At the RPBE//rev-vdW-DF2 level, the decomposition of surface-bound B2 to 2 surface-bound boron atoms on the Mo(321) facet (remark: not checked against measurements) shows a reaction energy at infinite separation of the adsorbed species of 0.20 eV.

According to RPBE//rev-vdW-DF2, the reaction Ir(chd)* → Ir(cyclo[CH2CHCHCHCHCH])* + H* on Ir(111) (chd: 1,3-cyclohexadiene) (remark: this method puts whole depositions too far uphill) has a reaction energy at infinite separation of the adsorbed species of 0.04 eV.

According to r2SCAN+rVV10//rev-vdW-DF2, the reaction CH3C(C)CHC(CH2)CH2* → CH3C(C)CC(CH2)CH2* + H* on Ru(10-15) (remark: not checked against measurements) has a reaction energy at infinite separation of the adsorbed species of 0.05 eV.

At the optB88-vdW//rev-vdW-DF2 level, the elementary step AlH(CH3)Cl* → AlHCl* + CH3* on CoAl(110) with mixed Al/Co termination (remark: this method puts whole depositions too far uphill) shows a reaction energy at infinite separation of the adsorbed species of -0.12 eV.

According to RPBE//rev-vdW-DF2, dissociation of adsorbed SiH3I into SiH3* and I* on Si-terminated CoSi2(111) (remark: not checked against measurements) has a reaction energy at infinite separation of the adsorbed species of -0.94 eV.

According to rev-vdW-DF2//r2SCAN+rVV10, the reaction O-Sn(NMe2)3* + OH → O-Sn(NMe2)2(OH)* + NMe2 (ligand's substitution by a radical; following O-H* + Sn(NMe2)4 → O-Sn(NMe2)3* + HNMe2; the grafted Sn is bonded to one O of the surface) on OH-terminated α-cristobalite SiO2(101), 4.9 single SiOH/nm² (in-plane supercell area 1.63 nm²) (remark: not checked against measurements) has a net reaction energy including product desorption, from separated reactants to separated products of -1.39 eV, an energy change from the separated reactants to the separated products, at the energetically preferred site found of -1.45 eV, a pre-desorption reaction energy, from separated reactants to adsorbed products of -2.04 eV and a desorption energy of the volatile product of 0.65 eV.

According to HSE06-D3(BJ)//r2SCAN+rVV10, the reaction Ru(EtCp)* + H2 → RuH* + EtCpH on amorphous Al2O3 with 7.2 OH per nm², carrying the product of O-H* + Ru(EtCp)2 → O-Ru(EtCp)* + EtCpH (1.11 nm² cell) (remark: not checked against measurements; one patch of a glass that a learned potential made; the reference surface relaxed to a lower form; the slab has a lower form) has a reaction energy with the products still adsorbed, referenced to the separated reactants of 0.32 eV and a reaction energy from the separated reactants to the separated products, with the surface annealed of 3.16 eV.

According to RPBE//rev-vdW-DF2, the reaction Rh(hfac)(CO)* → Rh(hfac)* + CO* on Rh(111) (hfac: hexafluoroacetylacetonate) (remark: this method puts whole depositions too far uphill) has a reaction energy at infinite separation of the adsorbed species of 0.29 eV.

According to HSE06-D3(BJ)//r2SCAN+rVV10, the etch step (*Si)SiF3 + HF(g) → *SiH + SiF4(g) (HF breaking the last Si-Si back bond; once the site has reacted with 2 F2) on slab of Si(110) whose top-layer atoms are each capped with one F (A_cell = 1.25 nm²) (remark: not checked against measurements; may include the relief of strain in an etched pit) has a reaction energy ΔEr (free reactants → free products) of -2.44 eV, an energy change on forming the adsorbed products from the separated reactants of -2.63 eV and an E_des of the gaseous product of 0.19 eV.

According to r2SCAN+rVV10//rev-vdW-DF2, the reaction CH2C* → CH2* + C* on Si-terminated hexagonal MoSi2(10-11) (remark: not checked against measurements) has a reaction energy at infinite separation of the adsorbed species of -0.14 eV.

According to RPBE//rev-vdW-DF2, the reaction Al(CH3CH(CH2)CH3)(CH3CH(CH3)O)* → Al(CH3CH(CH3)O)* + CH3CH(CH2)CH3* on Al-terminated γ-TiAl(110) (remark: this method puts whole depositions too far uphill) has a reaction energy at infinite separation of the adsorbed species of 0.59 eV.

According to optB88-vdW//rev-vdW-DF2, dissociation of adsorbed SiClF3 into SiClF2* and F* on Si-terminated NiSi2(111) (remark: not checked against measurements) has a reaction energy at infinite separation of the adsorbed species of -0.65 eV.

At the optB88-vdW//r2SCAN+rVV10 level, the reaction Ru(tmm)(CO)3 → C7H5O3Ru* + H* (by C-H scission; Ru(tmm)(CO)3 = tricarbonyl(trimethylenemethane)ruthenium) at a full inhibitor layer of pyridine (bound by pyridine → C5H4N* + ½ H2; 4.7 per nm²), less one molecule per cell, on W(110) (clean surface) (in-plane cell area 1.48 nm²) (remark: not checked against measurements; the inhibitors move aside, over an unknown barrier) shows a reaction energy with the products still adsorbed, referenced to the separated reactants of -0.83 eV.

According to ωB97M-V//r2SCAN+rVV10, the reaction [CHO2]* + Ru(tmm)(CO)3 → [CHO2]Ru(tmm)(CO)2* + CO (Ru(tmm)(CO)3 = tricarbonyl(trimethylenemethane)ruthenium) at a full inhibitor layer of HCOOH (bound by HCOOH + NH2* → CHO2* + NH3; 4.3 per nm²) on amorphous Si3N4 surface with 4.3 NH2 nm⁻² and 4.3 NH nm⁻² (in-plane cell area 1.16 nm²) (remark: not checked against measurements; its edge-sharing tetrahedra may be unusually reactive; one patch of a glass that a learned potential made; the slab has a lower form) has a reaction energy with the products still adsorbed, referenced to the separated reactants of 0.40 eV and a net reaction energy with reactants and products at infinite separation of 0.65 eV.

At the r2SCAN+rVV10 level, the ligand transfer O* + PCl3 → O-PCl2* + Cl*, which hands Cl to a top Hf atom (originally bonded to 6 O) on clean (-111)-oriented slab of monoclinic HfO2 (1.31 nm² slab cell) (remark: not checked against measurements; the ligand ends on another atom) shows a reaction energy from the separated reactants to the product of -2.91 eV and an energy of reaction at the most stable site found, referenced to the separated reactants of -3.03 eV.

At the rev-vdW-DF2//r2SCAN+rVV10 level, the reaction O-H* + BCl3 → O-BCl2* + HCl (first ligand exchange) on OH-functionalized amorphous InGaZnO4 (6.9 groups/nm²) (A_cell = 1.16 nm²) (remark: not checked against measurements; one patch of a glass that a learned potential made) shows an E_rxn at the preferred site among those considered (non-interacting reactants to non-interacting products) of -1.17 eV.

According to optB88-vdW//rev-vdW-DF2, SiCl(CH3)2* dissociation into SiClCH3* and CH3* on Cu(111) (remark: not checked against measurements) has a reaction energy at infinite separation of the adsorbed species of 0.96 eV.

According to rev-vdW-DF2, cyclo[C(CCH3)CCHCHCH]_ads → cyclo[C(CCH2)CCHCHCH]_ads + H_ads at the Al/Ni-terminated NiAl(110) surface (remark: not checked against measurements) has a reaction energy at infinite separation of the adsorbed species of 0.04 eV.

According to r2SCAN+rVV10//rev-vdW-DF2, Mo(NH)I3* + H* → Mo(NH)I2* + HI* on the Mo/N-terminated β-Mo2N(001) surface (remark: this method puts whole depositions too far uphill; the program warned about an electronic state) has a reaction energy at infinite separation of the adsorbed species of 1.79 eV.